[DD-PBE0 on HSE06 geometries] 4H-SiC (space group P63mc), Be on Si's site next to S on C's site, 4H polytype, charge +1, spin 1/2, on the hexagonal site of Si and the quasi-cubic site of C, about C1 symmetry, nucleus: Be with 2 C at 1.77 Å and 1 S at 2.09 Å, part of the defect, 2.08 Å from the atom with the most spin: ⁹Be Fermi contact parameter = 2.37 MHz, axial hyperfine constant (A∥ − a_iso)/2 of the ⁹Be nucleus = -1.74 MHz, ⁹Be quadrupole coupling constant = -1.61 MHz, spin density integrated over the atom's Voronoi cell = 0.059 electrons
[r2SCAN on HSE06 geometries] aluminium nitride, Be-Be pair (Be_Al–Be_Al), charge -1, spin 1/2, about Cs symmetry, nucleus: Be with 3 N at 1.71 to 1.73 Å, part of the defect, 2.6 Å from the atom with the most spin: ⁹Be Fermi contact parameter = 2.21 MHz, axial hyperfine constant (A∥ − a_iso)/2 of the ⁹Be nucleus = -0.61 MHz, ⁹Be quadrupole coupling constant = 1.93 MHz, spin density integrated over the atom's Voronoi cell = 0.010 electrons
[PBEsol on HSE06 geometries] gallium mononitride, Mn-Be pair (Mn_Ga–Beᵢ), charge +1, spin 5/2, about Cs symmetry, nucleus: Be with 3 N at 1.66 to 1.72 Å, 4 Ga at 2.27 to 2.61 Å and 1 Mn at 2.28 Å, part of the defect, 2.28 Å from the atom with the most spin: ⁹Be Fermi contact parameter = 0.33 MHz, axial hyperfine constant (A∥ − a_iso)/2 of the ⁹Be nucleus = -0.78 MHz, ⁹Be quadrupole coupling constant = 1.69 MHz, spin density integrated over the atom's Voronoi cell = 0.034 electrons